Task: estimate the rev-vdW-DF2//r2SCAN+rVV10 result for the reaction Al(iBu)3 → C12H26Al* + H* (by C-H scission; Al(iBu)3 = triisobutylaluminium) at a full inhibitor layer of aniline (bound by aniline → C6H6N* + ½ H2; 1.9 per nm²) on clean (0001) surface of ruthenium (1.57 nm² cell) (remark: not checked against measurements).
Answer: transition-state energy (relative to the separated reactants) -0.44 eV, activation barrier (from the adsorbed state) 1.23 eV, shift of the transition-state energy by the inhibitor (inhibited less uninhibited surface, each at its best site) 1.74 eV and reaction energy (from the separated reactants to the adsorbed products) -1.30 eV

Task: estimate the rev-vdW-DF2//r2SCAN+rVV10 result for tetrakis(dimethylamido)hafnium adsorbed on bare Rh(111) (0.99 nm² cell) (remark: this method missed its lab check on desorption; crowded by its periodic images; its electronic state is in doubt; r2SCAN+rVV10's magnetism here may be an artefact).
Answer: molecular adsorption energy (negative if bound) -3.28 eV

Task: estimate the rev-vdW-DF2//r2SCAN+rVV10 result for an inhibitor layer of (dimethylamino)trimethylsilane (bound by SiMe3(NMe2) + H* → SiC3H9* + C2H7N) on m-HfO$_{2}$($\bar{1}$11) with surface hydroxyls present as bridging OH (2.3 nm⁻²) and terminal OH (2.3 nm⁻²) (1.31 nm² cell) (remark: r2SCAN+rVV10 missed its lab check on layers' densities and losses).
Answer: saturation coverage (until sites run out or further molecules gain over 0.5 eV less than the first) 3.1 molecules per nm²

Q: What does r2SCAN+rVV10 give for tricarbonyl(trimethylenemethane)ruthenium adsorbed on a full inhibitor layer of aniline (bound by aniline + OH* → C6H6N* + H2O; 3.6 per nm²) on model of the native oxide film on cobalt, wurtzite CoO(0001) with bridging OH at a surface density of 5.7 nm⁻² (1.40 nm² cell)?
A: The shortest distance from the molecule's O to the surface's H is 2.19 Å, the height of the precursor's Ru above the undisturbed layer's top heavy atom is 1.4 Å and the net Bader charge of the adsorbed molecule is -0.03 e.

Task: estimate the rev-vdW-DF2//r2SCAN+rVV10 result for the reaction MoOCl4 → MoOCl3* + Cl* at a full inhibitor layer of butanethiol (bound by BuSH → C4H9S* + ½ H2; 6.1 per nm²) on clean (110) surface of tungsten (1.48 nm² cell) (remark: not checked against measurements; the inhibitors move aside, over an unknown barrier).
Answer: reaction energy (from the separated reactants to the adsorbed products) -0.46 eV

Task: estimate the rev-vdW-DF2//r2SCAN+rVV10 result for the reaction [C7H5O2]* + MoO2Cl2 → Cl* + [C7H5O2]MoO2Cl at a full inhibitor layer of benzoic acid (bound by PhCOOH + OH* → C7H5O2* + H2O; 3.4 per nm²) on amorphous SiO2 with 4.1 OH per nm² (1.45 nm² cell) (remark: not checked against measurements; a higher saddle may lie on the way; from a constrained structure, not a true saddle; one patch of a glass that a learned potential made; the slab has a lower form).
Answer: transition-state energy (relative to the separated reactants) 1.16 eV and activation barrier (from the adsorbed state) 1.51 eV

Q: What does rev-vdW-DF2//r2SCAN+rVV10 give for the reaction Ru(tmm)(CO)3 → Ru(tmm)(CO)2* + CO (Ru(tmm)(CO)3 = tricarbonyl(trimethylenemethane)ruthenium) on GaN(0001), with OH on three in four of the top Ga atoms and H2O on the rest (1.05 nm² cell) (remark: not checked against measurements; the polar slab has an unscreened field; the slab has a lower form)?
A: The reaction energy (from the separated reactants to the adsorbed products) is 0.97 eV, the reaction energy (from the separated reactants to the separated products) is 1.10 eV and the desorption energy of the gaseous product is 0.13 eV.

Task: estimate the transition-state theory on optB88-vdW//r2SCAN+rVV10 result for the reaction [C2H4S2]H* + Ru(EtCp)2 → [C2H4S2]Ru(EtCp)* + EtCpH (Ru(EtCp)2 = bis(ethylcyclopentadienyl)ruthenium) at a full inhibitor layer of 1,2-ethanedithiol (bound by ethanedithiol → C2H5S2* + ½ H2; 3.4 per nm²) on clean TiN(100) surface (1.78 nm² cell, gas at 10 Pa) (remark: not checked against measurements; an unconfirmed saddle; other bonds change too; the reference layer relaxed to a lower form; with estimated vibrations).
Answer: Arrhenius activation energy of the reaction from the adsorbed state (250 °C) 2.32 eV, log10 of the rate constant of the reaction from the adsorbed state in s⁻¹ (250 °C) -8.9, log10 of the reverse rate constant in s⁻¹ (250 °C) 1.7 and log10 of the reaction probability per collision (250 °C) -17.9

Q: What does transition-state theory on r2SCAN+rVV10 give for tetrakis(dimethylamido)hafnium adsorbed on a full inhibitor layer of bis(dimethylamino)dimethylsilane (bound by SiMe2(NMe2)2 + H* → SiC4H12N* + C2H7N; 2.0 per nm²) on amorphous MoO$_{3}$ with 4.1 OH/nm² (model of the native oxide on Mo) (1.46 nm² cell) (remark: not checked against measurements; one patch of a glass that a learned potential made; with estimated vibrations)?
A: The Arrhenius activation energy of molecular desorption (250 °C) is 1.14 eV, the log10 of the prefactor of molecular desorption in s⁻¹ (250 °C) is 20.4, the log10 of the rate constant of molecular desorption in s⁻¹ (150 °C) is 6.8, the log10 of the rate constant of molecular desorption in s⁻¹ (250 °C) is 9.4 and the log10 of the rate constant of molecular desorption in s⁻¹ (350 °C) is 11.2.

Task: estimate the r2SCAN+rVV10 result for the reaction Mo(CO)6 → Mo(CO)5* + CO* at a full inhibitor layer of 3-hexyne (bound by hexyne → C6H9* + ½ H2; 3.3 per nm²) on bare Mo(110) (1.54 nm² cell) (remark: not checked against measurements; an unconfirmed saddle).
Answer: transition-state energy (relative to the separated reactants) 1.25 eV, activation barrier (from the adsorbed state) 1.73 eV and shift of the transition-state energy by the inhibitor (inhibited less uninhibited surface, each at its best site) 6.57 eV

Task: estimate the r2SCAN+rVV10 result for the reaction Ru(C6H6)(chd) → Ru(C6H6)* + chd (Ru(C6H6)(chd) = (benzene)(1,3-cyclohexadiene)ruthenium) on hydroxylated monoclinic ZrO$_{2}$ ($\bar{1}$11) surface with a bridging OH density of 4.5 nm⁻² (1.33 nm² cell) (remark: not checked against measurements).
Answer: reaction energy (from the separated reactants to the adsorbed products) 0.57 eV, reaction energy (from the separated reactants to the separated products) 1.23 eV, reaction energy (from the separated reactants to the separated products, with the surface annealed) 1.02 eV and desorption energy of the gaseous product 0.67 eV

Task: estimate the transition-state theory on HSE06-D3(BJ)//r2SCAN+rVV10 result for tricarbonyl(trimethylenemethane)ruthenium adsorbed on a full inhibitor layer of aniline (bound by aniline + OH* → C6H6N* + H2O; 3.3 per nm²) on hydroxylated hexagonal La$_{2}$O$_{3}$(0001) (10.0 OH/nm²) (1.20 nm² cell, gas at 10 Pa) (remark: not checked against measurements; the slab has a lower form; the surface has many forms, and lower ones may exist; with estimated vibrations).
Answer: log10 of the equilibrium fractional coverage by the intact molecule, ignoring reactions (250 °C) -7.4

Q: What does transition-state theory on optB88-vdW//r2SCAN+rVV10 (no better than guessing on published processes) give for the initial uptake of tris(cyclopentadienyl)lanthanum with no inhibitor on bare (100) face of TiN vs. amorphous SiO$_{2}$ with 4.1 OH per nm² (precursor at 10 Pa) (remark: r2SCAN+rVV10 missed its lab check on sticking probabilities; first steps on ideal surfaces, not a film's selectivity; one patch of a glass that a learned potential made; the limits are for a further step that takes 1 s or no time; the slab has a lower form; this approach missed its lab check on selectivity; uptake on TiN(100) may be too high)?
A: The lower limit of log10 of the uptake rate on TiN(100) over that on SiO2 (150 °C) is -2.8, the lower limit of log10 of the uptake rate on TiN(100) over that on SiO2 (250 °C) is -3.2, the lower limit of log10 of the uptake rate on TiN(100) over that on SiO2 (350 °C) is -3.4, the upper limit of log10 of the uptake rate on TiN(100) over that on SiO2 (150 °C) is 0.0, the upper limit of log10 of the uptake rate on TiN(100) over that on SiO2 (250 °C) is 0.0 and the upper limit of log10 of the uptake rate on TiN(100) over that on SiO2 (350 °C) is 0.0.

Q: What does transition-state theory on rev-vdW-DF2//r2SCAN+rVV10 give for MoCl5 adsorbed on a full inhibitor layer of aniline (bound by aniline → C6H6N* + ½ H2; 3.9 per nm²), less one molecule per cell, on clean (100) surface of copper (1.01 nm² cell) (remark: not checked against measurements; the inhibitors move aside, over an unknown barrier; with estimated vibrations)?
A: The Arrhenius activation energy of molecular desorption (400 °C) is 2.86 eV, the log10 of the rate constant of molecular desorption in s⁻¹ (250 °C) is -10.0, the log10 of the rate constant of molecular desorption in s⁻¹ (400 °C) is -3.8 and the log10 of the rate constant of molecular desorption in s⁻¹ (550 °C) is 0.1.

Q: What does transition-state theory on optB88-vdW//r2SCAN+rVV10 (no better than guessing on published processes) give for the initial uptake of bis(cyclopentadienyl)dimethylhafnium with no inhibitor on bare Cu(111) vs. hydroxylated m-ZrO$_{2}$($\bar{1}$11), σ(μ-OH) = 4.5 nm⁻² (precursor at 10 Pa) (remark: r2SCAN+rVV10 missed its lab check on sticking probabilities; first steps on ideal surfaces, not a film's selectivity; the limits are for a further step that takes 1 s or no time; this approach missed its lab check on selectivity; uptake on Cu(111) may be too high)?
A: The lower limit of log10 of the uptake rate on Cu(111) over that on ZrO2 (150 °C) is -9.4, the lower limit of log10 of the uptake rate on Cu(111) over that on ZrO2 (250 °C) is -8.3, the lower limit of log10 of the uptake rate on Cu(111) over that on ZrO2 (350 °C) is -7.0, the upper limit of log10 of the uptake rate on Cu(111) over that on ZrO2 (150 °C) is -5.5 and the upper limit of log10 of the uptake rate on Cu(111) over that on ZrO2 (250 °C) is -5.4.

Task: estimate the transition-state theory on r2SCAN+rVV10 result for the reaction Si-H* + Hf(NEtMe)4 → Si-Hf(NEtMe)3* + HNEtMe (Hf(NEtMe)4 = tetrakis(ethylmethylamido)hafnium) on (0001) face of 4H-SiC with a single hydrogen atom on every outermost silicon (1.56 nm² cell, gas at 10 Pa) (remark: not checked against measurements; on the hexagonally stacked one of this polytype's two terraces).
Answer: Arrhenius activation energy of desorption of the gaseous product (250 °C) 0.35 eV, log10 of the prefactor of desorption of the gaseous product in s⁻¹ (250 °C) 15.9 and log10 of the rate constant of desorption of the gaseous product in s⁻¹ (250 °C) 12.6

Q: What does ωB97M-V//r2SCAN+rVV10 give for the reaction Ge-H* + Hf(NEtMe)4 → Ge-Hf(NEtMe)3* + HNEtMe (Hf(NEtMe)4 = tetrakis(ethylmethylamido)hafnium) on dimerized (100) face of Si$_{0.5}$Ge$_{0.5}$ (2×1 reconstruction, every dimer atom singly H-terminated) (1.22 nm² cell) (remark: r2SCAN+rVV10 missed its lab check on barriers; crowded by its periodic images; one random arrangement of the alloy)?
A: The activation barrier (from the adsorbed state) is 0.57 eV and the transition-state energy (relative to the separated reactants) is -0.44 eV.

Q: What does transition-state theory on r2SCAN+rVV10 give for the reaction C4H10O3P* + H2O → BuPO3H2 + OH* at a full inhibitor layer of butylphosphonic acid (bound by BuPO3H2 → PC4H10O3* + ½ H2; 5.4 per nm²) on clean (0001) surface of cobalt (1.47 nm² cell, gas at 10 Pa) (remark: this method missed its lab check on layers' densities and losses; a lower path may exist; a structure isn't fully relaxed)?
A: The Arrhenius activation energy of the reaction from the adsorbed state (250 °C) is 0.86 eV, the log10 of the prefactor of the reaction from the adsorbed state in s⁻¹ (250 °C) is 13.1, the log10 of the rate constant of the reaction from the adsorbed state in s⁻¹ (250 °C) is 4.8, the log10 of the reverse rate constant in s⁻¹ (250 °C) is 7.7 and the log10 of the reaction probability per collision (250 °C) is -10.8.

Q: What does r2SCAN+rVV10 give for the reaction O-H* + MoO2(acac)2 → O-MoO2(acac)* + Hacac (MoO2(acac)2 = bis(acetylacetonato)dioxomolybdenum) on Cu2O(100) with 5.6 bridging OH per nm² (a model of copper's native oxide) (1.43 nm² cell) (remark: this method missed its lab check on barriers; a lower path may exist; crowded by its periodic images; the saddle covers only part of the step)?
A: The activation barrier (from the adsorbed state) is 0.72 eV and the transition-state energy (relative to the separated reactants) is -0.97 eV.

Task: estimate the ωB97M-V//r2SCAN+rVV10 result for the reaction N-H* + Ru(EtCp)2 → N-Ru(EtCp)* + EtCpH (Ru(EtCp)2 = bis(ethylcyclopentadienyl)ruthenium) on amorphous Si$_{3}$N$_{4}$ functionalized with fluorine at 4.3 atoms/nm² and NH at 4.3 groups/nm² (1.16 nm² cell) (remark: r2SCAN+rVV10 missed its lab check on barriers; crowded by its periodic images; its edge-sharing tetrahedra may be unusually reactive; one patch of a glass that a learned potential made; the slab has a lower form).
Answer: activation barrier (from the adsorbed state) 2.90 eV

Task: estimate the optB88-vdW//r2SCAN+rVV10 result for the reaction Hf(MeCp)2Me(OMe) → Hf(MeCp)2Me* + OMe* (Hf(MeCp)2Me(OMe) = methoxo(methyl)bis(methylcyclopentadienyl)hafnium) on bare NiAl(110) (0.92 nm² cell) (remark: r2SCAN+rVV10 missed its lab check on barriers; a lower path may exist; crowded by its periodic images).
Answer: activation barrier (from the adsorbed state) 1.33 eV and transition-state energy (relative to the separated reactants) 0.04 eV

Task: estimate the transition-state theory on optB88-vdW//r2SCAN+rVV10 result for the reaction Ru(EtCp)2 → C14H17Ru* + H* (by C-H scission; Ru(EtCp)2 = bis(ethylcyclopentadienyl)ruthenium) at a full inhibitor layer of bis(dimethylamino)dimethylsilane (bound by SiMe2(NMe2)2 + H* → SiC4H12N* + C2H7N; 1.9 per nm²), less one molecule per cell, on disordered RuO2 layer on Ru(0001), with 3.8 OH per nm² (a model of ruthenium's native oxide) (1.57 nm² cell, gas at 10 Pa) (remark: not checked against measurements; an unconfirmed saddle; its electronic state is in doubt; one patch of a glass that a learned potential made; with estimated vibrations).
Answer: log10 of the rate constant of the reaction from the adsorbed state in s⁻¹ (250 °C) 1.2

Q: What does r2SCAN+rVV10 give for HfCl4 adsorbed on a full inhibitor layer of aniline (bound by aniline → aniline*; 0.9 per nm²) on amorphous Al2O3 with 7.2 F per nm² (1.11 nm² cell) (remark: not checked against measurements; one patch of a glass that a learned potential made; the slab has a lower form)?
A: The molecular adsorption energy (negative if bound) is -1.44 eV.

Task: estimate the r2SCAN+rVV10 result for the reaction Ge-H* + Si2H6 → Ge-SiH3* + SiH4 on H/Ge(100)-(2×1) at one H per dimer atom (1.28 nm² cell) (remark: other bonds change too).
Answer: H-Si distance at the transition state (a bond that the reaction forms) 1.60 Å, Si-Ge distance at the transition state (a bond that the reaction forms) 3.65 Å, Ge-H distance at the transition state (a bond that the reaction breaks) 2.18 Å, Si-Si distance at the transition state (a bond that the reaction breaks) 2.83 Å and lower bound on the transition state's imaginary frequency 618 cm-1

Q: What does transition-state theory on r2SCAN+rVV10 give for the reaction Hf(NMe2)4 → C8H23HfN4* + H* (by C-H scission; Hf(NMe2)4 = tetrakis(dimethylamido)hafnium) at a full inhibitor layer of bis(dimethylamino)dimethylsilane (bound by SiMe2(NMe2)2 → SiC4H12N* + C2H6N*; 1.3 per nm²) on pristine C54-TiSi$_{2}$(001) (1.57 nm² cell, gas at 10 Pa) (remark: not checked against measurements; the slab has a lower form; with estimated vibrations)?
A: The log10 of the rate constant of the reaction from the adsorbed state in s⁻¹ (250 °C) is -5.9 and the log10 of the reaction probability per collision (250 °C) is -19.5.

Task: estimate the transition-state theory on optB88-vdW//r2SCAN+rVV10 result for the reaction Si-H* + MoCl5 → Si-Cl* + MoHCl4 at a full inhibitor layer of butanethiol (bound by BuSH + NH2* → C4H9S* + NH3; 3.4 per nm²), less one molecule per cell, on NH$_{2}$/H-terminated Si(100)-(2×1) (one of each per dimer, all NH$_{2}$ on the same side of the dimer row) (1.18 nm² cell, gas at 10 Pa) (remark: not checked against measurements; an electron may have moved between the precursor and the surface; with estimated vibrations).
Answer: Arrhenius activation energy of the reaction from the adsorbed state (400 °C) 0.99 eV, log10 of the rate constant of the reaction from the adsorbed state in s⁻¹ (400 °C) 6.0, log10 of the reverse rate constant in s⁻¹ (400 °C) 9.1 and log10 of the reaction probability per collision (400 °C) -2.2

Q: What does transition-state theory on optB88-vdW//r2SCAN+rVV10 (no better than guessing on published processes) give for the initial uptake of tricarbonyl(2,3-dimethylbutadiene)ruthenium with no inhibitor on bare ruthenium (0001) vs. bare amorphous Al$_{2}$O$_{3}$ (precursor at 10 Pa) (remark: r2SCAN+rVV10 missed its lab check on sticking probabilities; first steps on ideal surfaces, not a film's selectivity; one patch of a glass that a learned potential made; the limits are for a further step that takes 1 s or no time; this approach missed its lab check on selectivity; uptake on Ru(0001) may be too high)?
A: The lower limit of log10 of the uptake rate on Ru(0001) over that on bare Al2O3 (150 °C) is 0.0, the lower limit of log10 of the uptake rate on Ru(0001) over that on bare Al2O3 (250 °C) is 0.4, the lower limit of log10 of the uptake rate on Ru(0001) over that on bare Al2O3 (350 °C) is 1.1, the upper limit of log10 of the uptake rate on Ru(0001) over that on bare Al2O3 (150 °C) is 4.6, the upper limit of log10 of the uptake rate on Ru(0001) over that on bare Al2O3 (250 °C) is 4.8 and the upper limit of log10 of the uptake rate on Ru(0001) over that on bare Al2O3 (350 °C) is 5.0.

Task: estimate the transition-state theory on HSE06-D3(BJ)//r2SCAN+rVV10 result for tetrakis(dimethylamido)hafnium adsorbed on a full inhibitor layer of butylphosphonic acid (bound by BuPO3H2 + OH* → PC4H10O3* + H2O; 1.4 per nm²) on native oxide of tungsten, modeled as amorphous WO$_{3}$ with 4.1 OH per nm² (1.46 nm² cell, gas at 10 Pa) (remark: not checked against measurements; one patch of a glass that a learned potential made; with estimated vibrations).
Answer: log10 of the equilibrium fractional coverage by the intact molecule, ignoring reactions (250 °C) -10.4

Task: estimate the HSE06-D3(BJ)//r2SCAN+rVV10 result for the reaction N-H* + Hf(NMe2)4 → N-Hf(NMe2)3* + HNMe2 (Hf(NMe2)4 = tetrakis(dimethylamido)hafnium) at a full inhibitor layer of (dimethylamino)trimethylsilane (bound by SiMe3(NMe2) + H* → SiC3H9* + C2H7N; 2.5 per nm²), less one molecule per cell, on amorphous Si$_{2}$N$_{2}$O with surface coverages of 1.7 nm⁻² for NH$_{2}$, 3.4 nm⁻² for OH and 3.4 nm⁻² for NH (1.18 nm² cell) (remark: not checked against measurements; its edge-sharing tetrahedra may be unusually reactive; one patch of a glass that a learned potential made; the slab has a lower form).
Answer: transition-state energy (relative to the separated reactants) 0.46 eV, activation barrier (from the adsorbed state) 1.39 eV, shift of the transition-state energy by the inhibitor (inhibited less uninhibited surface, each at its best site) 1.62 eV, reaction energy (from the separated reactants to the adsorbed products) -0.16 eV and reaction energy (from the separated reactants to the separated products) -0.48 eV

Task: estimate the transition-state theory on optB88-vdW//r2SCAN+rVV10 result for the reaction [C4H7O]* + Ru(tmm)(CO)3 → [C4H7O]Ru(tmm)(CO)2* + CO (Ru(tmm)(CO)3 = tricarbonyl(trimethylenemethane)ruthenium) at a full inhibitor layer of butanal (bound by butanal → C4H7O* + ½ H2; 5.4 per nm²) on clean (111) surface of platinum (1.67 nm² cell, gas at 10 Pa) (remark: not checked against measurements; from a constrained structure, not a true saddle; the final products' energy is unknown; the reference layer relaxed to a lower form; with estimated vibrations).
Answer: log10 of the net rate per site in s⁻¹, ignoring competing reactions (150 °C) -48.2, log10 of the net rate per site in s⁻¹, ignoring competing reactions (250 °C) -39.3 and log10 of the net rate per site in s⁻¹, ignoring competing reactions (350 °C) -33.3